DFT results

| Crystal | Space group | Functional | Result |
|---|---|---|---|
| Li4Ge9O20 | C2, No. 5 | r2SCAN | electrons per atom (filled shells, Ge 4s) 0.6; band centre from the valence band top (filled shells, Ge 4s) -7.34 eV; electrons per atom (filled shells, Ge 4p) 1.0; band centre from the valence band top (filled shells, Ge 4p) -4.20 eV; electrons per atom (filled shells, O 2p) 5.0; band centre from the valence band top (filled shells, O 2p) -2.35 eV |
| Fe3PdN | Pm-3m | r2SCAN + spin-orbit coupling | orbital moments (spins along a, Fe) 0.052 μB; orbital moments (spins along a, Pd) 0.043 μB; orbital moments (spins along a, N) 0.002 μB |
| BaBi2Te4 | Cmcm, No. 63 | r2SCAN+rVV10 | mean Bader basin volume (Ba) 29.4 Å³; mean Bader basin volume (Bi) 26.6 Å³; mean Bader basin volume (Te) 44.2 Å³ |
| Ta2VSi6 | C222, No. 21 | r2SCAN | field gradient Vzz (Ta) -7.17 ×10²¹ V/m²; field gradient's asymmetry (Ta) 0.54; quadrupole coupling size (Ta) 550 MHz; highest NQR line (Ta) 114 MHz; field gradient Vzz (V) 2.33 ×10²¹ V/m²; field gradient's asymmetry (V) 0.71 |